Calculated properties

TaReTe4 [Pmma]
functional: LDA
formation energy per atom: -0.23 eV/atom

Li-Ni-In compound Li₂NiIn [F-43m]
functional: PBEsol
formation energy per atom: -0.21 eV/atom

copper gallium sulfide CuGa₂S₄ [P-3m1]
functional: r2SCAN-L
remark: doubtful: it includes the strain energy of another functional's geometry
formation energy per atom: -0.60 eV/atom

Ga5AsSe4 [Immm]
functional: HSE06
formation energy per atom: -0.35 eV/atom

Zr2SeS [P-3m1]
functional: PBEsol
formation energy per atom: -1.58 eV/atom

scandium iron gallium germanide Sc₂FeGa₄Ge₂ [I4/mmm]
functional: LDA
remark: doubtful: it includes the strain energy of another functional's geometry
formation energy per atom: -0.55 eV/atom

silver cadmium gallium telluride AgCd₂GaTe₄ [I-42m]
functional: PBEsol
formation energy per atom: -0.30 eV/atom

Na2SrSiSe4 [I-42m]
functional: PBEsol
formation energy per atom: -1.11 eV/atom

nickel platinum silicide Ni₃Pt₅Si₄ [I-42m], I-42m site ordering, fraction of unlike pairs = 42%
functional: PBEsol
formation energy per atom: -0.63 eV/atom

Co-Pt-Ni compound Co₃PtNi₂ [P2/m]
functional: HSE06
remark: doubtful: the cell isn't fully relaxed
formation energy per atom: -0.29 eV/atom

thortveitite-type YPS
functional: PBEsol
formation energy per atom: -3.28 eV/atom

Ba-Mg-La-Fe compound BaMg₂LaFe [Imma], Imma configuration
functional: SCAN+rVV10
remark: doubtful: it includes the strain energy of another functional's geometry
formation energy per atom: 0.19 eV/atom